Computed values

4H-zinc monosulfide
functional: LDA
calculated E_g: 1.93 eV
experiment: band gap 3.85 eV (4H)

orthorhombic Zn3Hg3SeTe5 (Pmm2)
functional: HSE06
calculated lowest direct band-gap energy E_dir: 0.773 eV

triclinic Ca2Ga4Se5S3 (P1)
functional: PET-MAD-S 1.6 (machine-learned potential)
formation energy per atom: -1.22 eV per atom

NbAuLi (Cmme), at 12 GPa
functional: WC
density of states within about 0.2 eV of the Fermi energy: 0.528 states/eV per atom

rhombohedral SiGe (R3m)
functional: HISS
calculated E_g: 1.35 eV
experiment: Si0.5Ge0.5 (alloy, amorphous): optical gap 1.45 eV (film, hydrogenated a-Si,Ge:H, about 50 at.% Ge, glow discharge, Tauc plot)

Al6P5As (C222)
functional: M11-L
m_h* (harmonic average over directions): 0.418 m₀

tetragonal Hf3BC3 (P4/mmm)
functional: BLYP
cell volume per atom: 12.4 A^3/atom

monoclinic RbK3Zn2As2H2 (Pm), uniaxial [001] strain of -3.6%, laterally clamped
functional: GW (G0W0@PBEsol)
calculated E_g: 2.50 eV

MgS2 (Pa-3), +2% biaxial strain in the (001) plane, other dimensions held
functional: HSE06
calculated lowest direct band-gap energy E_dir: 3.794 eV

Co3Al2B2 (Cmmm)
functional: HSEsol
calculated E_g: 0.00 eV

cubic ZnMgPtSb (F-43m)
functional: r²SCAN+SOC
cell volume per atom: 18.1 A^3/atom

monoclinic Sc2NbVO7 (Cm)
functional: HSE06
cell volume per atom: 13.5 A^3/atom

FeSb2 (I4/mcm)
functional: TM
magnetic moment: 0.74 μ_B/atom

hexagonal V3N (P6_322), at the lattice parameters of Fe3N
functional: PBEsol
remark: without LO-TO splitting
top zone-centre optical mode: 846 cm-1

tetragonal TaNi6Cd (P4/mmm)
functional: HSE06
lowest zone-center optical phonon frequency (negative if imaginary): 105.6 cm-1

tetragonal AgAlSnS4 (I-4), biaxially strained by +0.8% in the (001) plane
functional: r2SCAN
calculated lowest direct band-gap energy E_dir: 2.210 eV